Computed values

wurtzite-derived Mg2SbN3 in Cmc21 by r2SCAN -> G 64.7 GPa, Young modulus 165 GPa, Poisson's coefficient ν 0.28, density 4.35 g cm⁻³, bulk modulus 125 GPa, universal elastic anisotropy index 0.02
RbEuS2 in R-3m by r²SCAN+rVV10 -> G 23.6 GPa, Young modulus 59.3 GPa, Poisson's coefficient ν 0.26, density 4.39 g cm⁻³, bulk modulus 41.1 GPa, universal elastic anisotropy index 0.70
SrPdAl in Pbcm by r2SCAN -> G 24.8 GPa, Young modulus 64.7 GPa, Poisson's coefficient ν 0.31, density 5.30 g cm⁻³, bulk modulus 52.9 GPa, universal elastic anisotropy index 1.6
Ir4PdGa5 in P4/mmm by r2SCAN -> G 67.3 GPa, Young modulus 183 GPa, Poisson's coefficient ν 0.36, density 14.5 g cm⁻³, bulk modulus 219 GPa, universal elastic anisotropy index 0.91